Computed values

[HISS] O vacancy with added NH near the interface of Al2O3 on cation-terminated In0.5Ga0.5As(001), 0.1 Å from interface 1 into the In₀.₅Ga₀.₅As, whose upper (001) face is cation-terminated and abuts Al₂O₃ (remark: one site in one model; shallow levels aren't counted; includes a wider rearrangement of the stack): charge state stable throughout the band gap of In₀.₅Ga₀.₅As = 0.00 e
[HSE06 hybrid DFT] interface-adjacent H interstitial at the coherent In₀.₅Ga₀.₅As/InP(001) heterointerface, 1.1 Å into InP from interface 1, bonded to 1 P in charge state +1 and to 2 In in charge state -1 (remark: one site in one model; shallow levels aren't counted; its depth differs with its charge): charge state stable throughout the band gap of In₀.₅Ga₀.₅As = 1 e